SiGe (F-43m) with B on 6.25% of the Ge sites (1.5×10²¹ cm⁻³), ordered alloy, periodic array of neutral dopants, at the undoped r2SCAN lattice, no spin-orbit coupling
functional: HSE06 on r²SCAN geometries
remark: not checked against measurements
valence-band shift ΔE_v relative to the undoped crystal, aligned at the host cores: 0.150 eV
fraction of spectral weight preserved at the valence band edge: 98 %
VBM weight on B: 3.2 %
shift of the conduction band minimum on doping, referenced to the host atomic cores: 0.083 eV
conduction-band-edge spectral weight after doping: 97 %
atom-projected weight of B at the conduction band edge E_C: 0.7 %

3C-SiC (F-43m) at a substitutional P doping level of 7.6×10²⁰/cm³ (1.56% of C sites), neutral dopants arranged periodically, fixed undoped r2SCAN cell, without spin-orbit interaction
functional: HSE06 on r²SCAN geometries
remark: not checked against measurements
valence-band shift ΔE_v relative to the undoped crystal, aligned at the host cores: -0.007 eV
fraction of spectral weight preserved at the valence band edge: 99 %
VBM weight on P: 2.2 %
shift of the conduction band minimum on doping, referenced to the host atomic cores: -0.090 eV
conduction-band-edge spectral weight after doping: 99 %
atom-projected weight of P at the conduction band edge E_C: 1.7 %

SnO2 (P42/mnm) doped on the O site at an atomic ratio Cl/(Cl+O) of 3.12% (1.7×10²¹ cm⁻³), periodic neutral dopants on C_2v sites, pristine r2SCAN cell, no SOC
functional: r2SCAN
remark: not checked against measurements; another form is close in energy, and other methods may prefer it
valence-band shift ΔE_v relative to the undoped crystal, aligned at the host cores: -0.032 eV
fraction of spectral weight preserved at the valence band edge: 94 %
VBM weight on Cl: 2.2 %
shift of the conduction band minimum on doping, referenced to the host atomic cores: -0.037 eV
conduction-band-edge spectral weight after doping: 97 %
atom-projected weight of Cl at the conduction band edge E_C: 1.5 %

SiGe (F-43m) with Sn replacing 3.12% of the Si atoms (7.3×10²⁰ cm⁻³), ordered alloy supercell, periodic charge-neutral doping, pristine r2SCAN lattice constants, SOC not included
functional: r2SCAN
remark: not checked against measurements
valence-band shift ΔE_v relative to the undoped crystal, aligned at the host cores: 0.033 eV
fraction of spectral weight preserved at the valence band edge: 98 %
VBM weight on Sn: 3.3 %
shift of the conduction band minimum on doping, referenced to the host atomic cores: 0.000 eV
conduction-band-edge spectral weight after doping: 98 %
atom-projected weight of Sn at the conduction band edge E_C: 1.7 %

bulk GaN (P63mc) in which selenium occupies 6.25% of the nitrogen positions (impurity density 2.7×10²¹ cm⁻³), neutral dopants arranged periodically, fixed undoped r2SCAN cell, without spin-orbit interaction
functional: LAK on r²SCAN geometries
remark: not checked against measurements; its carriers are neither clearly free nor bound
valence-band shift ΔE_v relative to the undoped crystal, aligned at the host cores: 0.234 eV
fraction of spectral weight preserved at the valence band edge: 60 %
VBM weight on Se: 24 %

SnO2 (P42/mnm) doped on the Sn site at an atomic ratio Ti/(Ti+Sn) of 4.17% (1.1×10²¹ cm⁻³), neutral dopants arranged periodically, fixed undoped r2SCAN cell, without spin-orbit interaction
functional: HSE06 on r²SCAN geometries
remark: not checked against measurements
valence-band shift ΔE_v relative to the undoped crystal, aligned at the host cores: 0.045 eV
fraction of spectral weight preserved at the valence band edge: 98 %
VBM weight on Ti: 0.0 %
shift of the conduction band minimum on doping, referenced to the host atomic cores: 0.146 eV
conduction-band-edge spectral weight after doping: 95 %
atom-projected weight of Ti at the conduction band edge E_C: 0.6 %

GaAs (F-43m) with Sn on 6.25% of the Ga sites (1.4×10²¹ cm⁻³), periodic array of neutral dopants, at the undoped r2SCAN lattice, no spin-orbit coupling
functional: LAK on r²SCAN geometries
remark: not checked against measurements
valence-band shift ΔE_v relative to the undoped crystal, aligned at the host cores: -0.068 eV
fraction of spectral weight preserved at the valence band edge: 99 %
VBM weight on Sn: 1.8 %
shift of the conduction band minimum on doping, referenced to the host atomic cores: -0.134 eV
conduction-band-edge spectral weight after doping: 96 %
atom-projected weight of Sn at the conduction band edge E_C: 5.9 %

SnO2 (P42/mnm) doped on the Sn site at an atomic ratio Bi/(Bi+Sn) of 6.25% (1.7×10²¹ cm⁻³), neutral dopants arranged periodically, fixed undoped r2SCAN cell, without spin-orbit interaction
functional: TASK on r²SCAN geometries
remark: not checked against measurements; its carriers are neither clearly free nor bound
valence-band shift ΔE_v relative to the undoped crystal, aligned at the host cores: -0.026 eV
fraction of spectral weight preserved at the valence band edge: 99 %
VBM weight on Bi: 0.0 %
minority-minus-majority spin splitting of the valence band maximum (VBM): 0.042 eV